{"formula": "C1 Hf6 P2", "sg": "P2_1/c", "xc": "r2SCAN", "plasma frequency [eV]": 2.24, "rms Fermi velocity [×10⁵ m/s]": 2.62, "resistivity times mean free path [×10⁻¹⁶ Ω m²]": 27.7, "lowest plasma frequency [eV]": 1.85, "highest plasma frequency [eV]": 2.55, "resistivity times mean free path along best axis [×10⁻¹⁶ Ω m²]": 21.3}
{"formula": "Al1 Co1 Mn1 O4", "sg": "P4_122", "xc": "r2SCAN+U", "energy above hull [meV/atom]": 16, "density [g/cm³]": 4.80}